Calculated properties

formula & symmetry & theory & E_f [eV per atom] \\
\hline
pyrite-type NiAs2 & Pa-3 & LDA & -0.31 \\